Computed values

| formula | case | functional | remark | core-level C 1s binding-energy shift (relative to C bonded to O and Ru in gaseous RuCpEt(CO)2, after adding the adsorbate-free surface's work function) [eV] | initial-state part of the C 1s shift (relative to C bonded to O and Ru in gaseous RuCpEt(CO)2, after adding the adsorbate-free surface's work function) [eV] | final-state (screening) part of the C 1s shift (relative to C bonded to O and Ru in gaseous RuCpEt(CO)2, after adding the adsorbate-free surface's work function) [eV] |
|---|---|---|---|---|---|---|
| adsorbate-free Mo (110) facet | C atom (bonded to O and Ru, and to 3 Mo of the surface) of intact adsorbed RuCpEt(CO)2, at a coverage of 0.89/nm² | r2SCAN ΔSCF on r2SCAN+rVV10 geometries | not checked against measurements | -3.41 | 0.07 | -3.48 |